First-principles data

Crystal  Case  Theory  Remark  ECoN in cation layer 1 (numbered from the positive face of the polarization)  ECoN in cation layer 2 (numbered from the positive face of the polarization)  ECoN in cation layer 3 (numbered from the positive face of the polarization)  ECoN in cation layer 4 (numbered from the positive face of the polarization)  ECoN in cation layer 5 (numbered from the positive face of the polarization)  ECoN in cation layer 6 (numbered from the positive face of the polarization)
a free-standing (011) film of 8 cation layers cut from polar orthorhombic (Pca21) Hf0.5Zr0.5O2  polar axis c, Hf and Zr in alternate planes, with 3 × (O replaced by NH) on each face per 37 Å² cell  r²SCAN+rVV10  not checked against measurements; it may have no barrier to the lower form; only metastable  5.6  6.5  6.6  6.3  6.4  6.5